First-principles data

1. intermetallic TiW₂ (#164), niobium replacing titanium, 1 in every 9 substituted: PBEsol electronic density of states near the Fermi level (within about 0.4 eV) 0.864 states/eV per atom